Sc5Rh4Pd [P4/mmm] by r²SCAN → N(E_F) 0.43 per eV per atom
Ca-Pd-In compound CaPd6In6 [Immm] by r²SCAN → L* value 83, color coordinate a* -1, b* 10, colour coordinate C* (CIELAB) 10
ordered Hf2.5Ti2.5Sn3 [Amm2] by r²SCAN → cell volume per atom 20.2 Å3/atom
Y-Ni-Sn compound YNi2Sn2 [C2/m] by r²SCAN → C44 49.7 GPa, C55 38.2 GPa, C66 25.1 GPa, C15 -4.8 GPa, C25 3.6 GPa, C35 -14.6 GPa
Cu3Au-type ScPt3 by r²SCAN → electric field gradient V_zz at Sc 0.00 ×10²¹ V/m²
Ca-La-Mg compound CaLa6Mg2 [C2/m] by r²SCAN → minimum Ca–Mg interatomic distance 3.34 angstrom, minimum La–Mg interatomic distance 3.40 angstrom
AcCoRhO6 (actinium cobalt rhodium oxide) [P312] by r2SCAN+U → minimum Co–O interatomic distance 1.88 angstrom, minimum Rh–O interatomic distance 1.93 angstrom, minimum Ac–O interatomic distance 2.50 angstrom
ordered Ag7Sn0.5Ge0.5 [Amm2] by r²SCAN → ⟨q_Bader⟩(Ag) -0.02 e, ⟨q_Bader⟩(Sn) 0.32 e, ⟨q_Bader⟩(Ge) -0.08 e